First-principles data

HfZr3Cu2 (P4mm, no. 99) was studied in HSE06, where its density of states within about 0.2 eV of the Fermi level equals 0.457 states/eV per atom.

MgAuAgIn (F-43m, no. 216) was studied in AM05, where its density of states within about 0.2 eV of the Fermi level equals 0.228 states/eV per atom and its mean Fermi velocity equals 13.25 10⁵ m/s.

Within PBEsol, Bi2Ga2AlSb5 (R3m) (on the lattice of In2Ga2AlSb5) is found to have a density of states within about 0.2 eV of the Fermi level of 0.411 states/eV per atom.

V4MoAl (P4/mmm, no. 123) was studied in LDA, where its density of states within about 0.2 eV of the Fermi level equals 0.774 states/eV per atom.

MgCrH6 (R-3, no. 148) was studied in PBEsol, where its density of states within about 0.2 eV of the Fermi level equals 0.117 states/eV per atom and its spin polarisation near the Fermi level equals -14.05 %.

Ta2RhPd (P4/mmm, no. 123) was studied in PBEsol, where its density of states within about 0.2 eV of the Fermi level equals 0.777 states/eV per atom, its mean Fermi velocity equals 4.899 10⁵ m/s, its shear modulus (Hill average) equals 91.55 GPa, its Young's modulus (Hill average) equals 244.0 GPa, its elastic constant C11 equals 418.3 GPa and its elastic constant C12 equals 126.9 GPa.

NbZrTi2N4 (Pmm2, no. 25) was studied in SCAN, where its density of states within about 0.2 eV of the Fermi level equals 0.440 states/eV per atom.

Within LDA, CoCuIn3 (P3m1, no. 156) (+3% biaxial strain in the (11-20) plane) is found to have a density of states within about 0.2 eV of the Fermi level of 0.403 states/eV per atom.